Simulation summary

1. Ba2Zn2GeSi in No. 99: r2SCAN magnitude of e²qQ/h at the Ge site 1.66 MHz, maximum germanium nuclear quadrupole resonance (NQR) frequency 0.276 MHz, Vzz(Si) -0.26 ×10²¹ V/m², asymmetry parameter of the electric field gradient at Si 0.00
2. AuSc3N2 in P63/mmc: r2SCAN formation energy per atom -1.62 eV atom⁻¹
3. Pb2VO(SeO3)3 in P21/c: HSE06 largest sphere-integrated V moment magnitude 0.73 μ_B, largest sphere-integrated O moment magnitude 0.10 μ_B
4. Pb2CdOsO6 in P21/c: r2SCAN mean Pb Bader volume 19.4 Å3, mean Cd Bader volume 13.8 Å3, mean Os Bader volume 10.1 Å3, mean O Bader volume 12.4 Å3
5. SrTi(AsO4)2 in No. 12: r²SCAN shifted to the HSE06 gap direct absorption edge (α = 1 μm⁻¹) 4.69 eV, calculated blueshift of the absorption onset from the bandgap 0.53 eV, direct absorption edge (α = 10 μm⁻¹) 5.04 eV, 589 nm absorption coefficient due to k-conserving transitions 0.00 per μm, theoretical maximum power conversion efficiency of a 0.5 μm thick solar cell from direct absorption 0.0 %
6. Sc4SbAs2Se in No. 10: r2SCAN reflectivity for light of wavelength 450 nm 38 %, reflectivity for light of wavelength 550 nm 36 %, reflectivity for light of wavelength 633 nm 37 %, reflectivity for light of wavelength 650 nm 37 %
7. K2Cu2Te5 in Cmcm: r²SCAN+rVV10 B0 28 GPa
8. MnRhPuO6 in No. 15: r²SCAN+U m*_DOS (electrons) 2.4 m0, Nc at 300 K 9.5e+19 per cm³, separation between the lowest conduction band and the next one of the same spin 0.08 eV, energy of the opposite-spin conduction band minimum above the CBM 1.05 eV, effective mass of holes 2.6 m0, valence band DOS mass 2.4 m0